DFT results

| Formula | System | Theory | Remark | Result |
|---|---|---|---|---|
| adsorption structure of HCl on bare, non-hydroxylated α-Al2O3(1-102) | molecularly adsorbed at 0.82 per nm² | RPBE-D3//r2SCAN+rVV10 | not checked against measurements; at best metastable, as a reacted form is lower in r2SCAN+rVV10 | adsorption energy (negative if bound) -0.43 eV |
| Ru(acac)3 adsorbed on hydroxylated monoclinic ZrO2(-111), with 4.5 bridging OH per nm² | molecularly adsorbed at 0.56 per nm² | RPBE-D3//r2SCAN+rVV10 | not checked against measurements; partly dissociated, with a bond stretched by over 18%; a bond of the surface opens | adsorption energy (negative if bound) -1.79 eV |
| MoO2Cl2 on Si(100)-(2×1) with each dimer atom capped by a single H | molecularly adsorbed at 0.85 per nm² | ωB97M-V//r2SCAN+rVV10 | not checked against measurements; at best metastable, as a reacted form is lower in r2SCAN+rVV10 | adsorption energy (negative if bound) -0.51 eV |
| H2O on AlN(0001) terminated by a 3:1 mix of NH2 and NH3 on the top Al atoms | molecularly adsorbed at 1.00 per nm² | ωB97M-V//r2SCAN+rVV10 | not checked against measurements; the slab has an unscreened polarization field | adsorption energy (negative if bound) -0.32 eV |
| SiH4 on pristine hexagonal wurtzite ZnO(10-10) | molecularly adsorbed at 0.75 per nm² | RPA@PBEsol//r2SCAN+rVV10 | not checked against measurements; at best metastable, as a reacted form is lower in r2SCAN+rVV10 | adsorption energy (negative if bound) -0.31 eV |
| AlCl3 adsorbed on Si0.5Ge0.5(100)-(2×1), with one H on each dimer atom | coverage 0.82 per nm², intact | rev-vdW-DF2//r2SCAN+rVV10 | not checked against measurements; one random arrangement of the alloy; counts from the monomer, though the vapour can be largely dimers | adsorption energy (negative if bound) -0.77 eV |
| Al(C2H5)Cl2 on the mixed aluminum/scandium-terminated Al3Sc (111) surface | - | rev-vdW-DF2 | this method missed its lab check | adsorption energy (negative if bound) -1.81 eV; formation energy (against Al(s), CH4(g), HCl(g) and H2(g)) -2.56 eV |
| atomic O adsorbed on bare Ge(100), with buckled dimers (p(2×2)) | coverage 0.78 per nm² | HSE06-D3//r2SCAN+rVV10 | the same calculation in r2SCAN+rVV10 missed its lab check; a bond of the surface opens | adsorption energy (negative if bound) -5.08 eV; adsorption energy (against half a free O2 molecule) -2.36 eV |
| H2O on the SrO-terminated, hydroxylated tetragonal SrTiO3(001) surface (3.3 nm⁻² OH bridging two Sr atoms, 3.3 nm⁻² lattice OH) | molecularly adsorbed at 0.83 per nm² | HSE06-D3//r2SCAN+rVV10 | not checked against measurements; the real surface's reconstruction is left out; the surface is metastable, as it has a lower form | adsorption energy (negative if bound) -0.86 eV |
| HfCl4 adsorbed on H-terminated diamond(111) (one H per surface C) | molecularly adsorbed at 1.14 per nm² | r2SCAN+rVV10 | not checked against measurements | adsorption energy (negative if bound) -0.40 eV |
| H2S adsorbate on NH2/NH-terminated β-Si3N4(10-10) (4.5 NH2 nm⁻², 4.5 NH nm⁻²) | molecularly adsorbed at 0.76 per nm² | ωB97M-V//r2SCAN+rVV10 | not checked against measurements | adsorption energy (negative if bound) -0.38 eV |
| Si(OEt)4 adsorbed on hydroxylated anatase TiO2(001), with 4.7 terminal OH per nm² | molecularly adsorbed at 0.78 per nm² | r2SCAN+rVV10 | not checked against measurements; the real surface's reconstruction is left out | adsorption energy (negative if bound) -1.80 eV |
| HCl on GaN(0001) where there are three Cl to every four outermost Ga atoms | molecularly adsorbed at 0.95 per nm² | ωB97M-V//r2SCAN+rVV10 | not checked against measurements; the slab has an unscreened polarization field | adsorption energy (negative if bound) -0.19 eV |
| SiHF3 adsorbate on Rh(111) | - | rev-vdW-DF2 | this method missed its lab check; some starts fell apart, so it may be short-lived | adsorption energy (negative if bound) -0.21 eV; formation energy (against HF(g), SiH4(g) and H2(g)) -4.13 eV |
| GaEt3 adsorbed on Ru(0001), with a quarter layer of O in hcp hollows (2×2) | molecularly adsorbed at 0.99 per nm² | r2SCAN+rVV10 | not checked against measurements; at best metastable, as a reacted form is lower in r2SCAN+rVV10 | adsorption energy (negative if bound) -2.08 eV |
| dicobalt hexacarbonyl tert-butylacetylene adsorbed on amorphous SiO2 with 4.1 Si-CH3 per nm² | molecularly adsorbed at 0.69 per nm² | r2SCAN+rVV10 | not checked against measurements; one small patch, and a learned potential made the glass | adsorption energy (negative if bound) -0.72 eV |